[r2SCAN meta-GGA] W substituting for Sc at the Σ5 (310)[001] symmetric tilt grain boundary in L12 Al3Sc, 1.89 solute atoms per nm²: d_min(W-Al) = 2.71 Å, d_min(W-Sc) = 3.37 Å, Δδn (normal expansion, relative to clean GB) = -0.12 Å